Computed values

Sc3IrGa2AlGe2 (Amm2); DFT-r2SCAN; maximum ρλ over the transport axes: 36.9 ×10⁻¹⁶ Ω m²
TaFeP2 (Pnma); DFT-r2SCAN; maximum ρλ over the transport axes: 44.6 ×10⁻¹⁶ Ω m²; degree of transport spin polarisation: 8 %
hcp hafnium metal (P63/mmc); DFT-r2SCAN; maximum ρλ over the transport axes: 14.8 ×10⁻¹⁶ Ω m²
Ti5Si (Cmmm); DFT-r2SCAN; maximum ρλ over the transport axes: 33.8 ×10⁻¹⁶ Ω m²